Calculated properties

With r2SCAN+rVV10, we obtain for BCl3 adsorbate on Ge(111) with a complete Ge–Cl termination layer (associative (non-dissociative) adsorption at 0.80 nm⁻²) a surface deformation energy of 0.00 eV, an E_def(adsorbate) of 0.00 eV, an interaction energy of the deformed adsorbate and surface of -0.28 eV, a change in nonlocal dispersion energy on adsorption of -0.19 eV, a change in zero-point energy upon adsorption of 0.01 eV and a highest harmonic wavenumber of the adsorbate of 945 cm^-1.